DFT results

formula  symmetry  system  theory  remark  result
C14H10Sb4  P-1  -  rVV10  doubtful: the k-mesh, or the interpolation on it, may be too coarse  lowest zone-center optical phonon frequency (negative if imaginary) 46.70 1/cm
Ru7Ge3Si  P-6m2  -  r2SCAN+D3(BJ)-ATM  -  density of states within about 0.4 eV of the Fermi energy 0.775 states/eV per atom; spin polarization near the Fermi level -11.49 %; largest on-site spin moment 1.229 μB
TeSe3O  P1  +4.5% uniaxial strain along [010]  HSE06  -  calculated E_gap 1.84 eV
Na2ZnSnSe4  Fmm2  -  SOGGA  -  calculated E_gap 0.78 eV
La2Zn5Ga3  P-4m2  -  PET-OMat-S (machine-learned potential)  -  mean atomic volume 20.0 A^3/atom
CoPdAu2In  P3m1  -1% uniaxial strain along [0001]  r²SCAN  -  net magnetic moment μ 0.00 μB per atom
Gd3In3Si  Imm2  -  r2SCAN+SOC  -  density of states within about 0.2 eV of the Fermi energy 0.452 states/eV per atom; largest on-site spin moment 6.993 μB; largest absolute orbital contribution to an atom's magnetic moment 0.029 μB
Cu8Ge  I4/mmm  -  PBEsol  -  density of states within about 0.2 eV of the Fermi energy 0.268 states/eV per atom
ordered Cd0.6Zn0.4Te  Cm  -  r²SCAN  -  shortest Zn nearest-neighbour distance 2.645 Å; maximum first-shell Zn–neighbour separation r_max 2.687 Å
Bi2ScSbTe6  Pm  -  r2SCAN+rVV10  -  mean Sc-site bond distance (CN = 6) 2.966 Å
ZrGeO4  I-4m2  -  SevenNet-l3i5+D3(BJ) (machine-learned potential)  -  C44 35.31 GPa; Poisson's ratio (Hill) 0.369; polycrystalline P-wave velocity 6.881 km s⁻¹; aggregate shear-wave velocity V_S 3.132 km s⁻¹; Debye temperature (elastic) 449.2 K
MgSc2Ir  P4/mmm  -  PET-OMAD-S (machine-learned potential)  -  mean atomic volume 19.7 A^3/atom